First-principles data

- Ti4VN5 (I4/m): r²SCAN volume 9.4 Å³/atom